At the r2SCAN+rVV10 level, ordered SrSe₀.₅S₀.₅ in R3m, no. 160 shows a nearest neighbours (Sr–S) of 3.01 Å and a nearest neighbours (Sr–Se) of 3.11 Å. At the r2SCAN+rVV10 level, K₅Sb₂As₂ in C2/m, no. 12 shows a nearest neighbours (Sb–As) of 2.60 Å and a nearest neighbours (K–As) of 3.40 Å. According to r2SCAN+rVV10, Ba₂RhPd₃Bi₄ in P4̄m2, no. 115 has a nearest neighbours (Pd–Bi) of 2.75 Å, a nearest neighbours (Rh–Bi) of 2.75 Å and a nearest neighbours (Ba–Rh) of 3.59 Å. According to r2SCAN, Cr₂NiPd₉ in P4/mmm, no. 123 has a nearest neighbours (Ni–Pd) of 2.71 Å, a nearest neighbours (Pd–Pd) of 2.71 Å and a nearest neighbours (Cr–Pd) of 2.74 Å. At the r2SCAN level, Nd12Re5C15 in P-62m shows a nearest neighbours (C–C) of 1.35 Å, a nearest neighbours (Re–C) of 1.89 Å and a nearest neighbours (Nd–C) of 2.49 Å. At the r2SCAN level, MgRu₂Ge in Fm3̄m, no. 225 shows a nearest neighbours (Mg–Ru) of 2.62 Å and a nearest neighbours (Ru–Ge) of 2.62 Å. At the r2SCAN level, InSn4 in Immm shows a nearest neighbours (In–Sn) of 3.23 Å and a nearest neighbours (Sn–Sn) of 3.25 Å. According to r2SCAN+rVV10, Rb₃SbH₂ in P1̄, no. 2 has a nearest neighbours (Sb–H) of 1.74 Å and a nearest neighbours (Rb–H) of 2.92 Å. At the r2SCAN level, Nb₂AuIn in I4/mmm, no. 139 shows a nearest neighbours (Au–In) of 2.84 Å and a nearest neighbours (Nb–Nb) of 2.84 Å. At the r2SCAN level, MnCu₂Al₃ in P4/mmm, no. 123 shows a nearest neighbours (Cu–Al) of 2.55 Å and a nearest neighbours (Mn–Al) of 2.63 Å. At the r2SCAN level, Hf3Fe4As4 in Pm shows a nearest neighbours (Fe–As) of 2.43 Å and a nearest neighbours (Hf–As) of 2.61 Å. According to r2SCAN, PbMo₆S₈ Chevrel phase has a nearest neighbours (Mo–S) of 2.39 Å and a nearest neighbours (Pb–S) of 2.83 Å. At the r2SCAN level, Zr₈C₃N₃S₂ in P3̄m1, no. 164 shows a nearest neighbours (Zr–C) of 2.26 Å, a nearest neighbours (Zr–N) of 2.28 Å and a nearest neighbours (Zr–S) of 2.66 Å. According to r2SCAN, Ba2SrIn2 in P-3m1 has a nearest neighbours (Sr–In) of 3.49 Å and a nearest neighbours (Ba–In) of 3.58 Å. According to r2SCAN, W₂Fe₃Ga₂ in R3m, no. 160 has a nearest neighbours (Fe–Ga) of 2.42 Å and a nearest neighbours (W–Fe) of 2.42 Å. At the r2SCAN level, Sc2Pt2InGa3 in Cm shows a nearest neighbours (Pt–Ga) of 2.56 Å, a nearest neighbours (Pt–In) of 2.70 Å and a nearest neighbours (Sc–Pt) of 2.78 Å.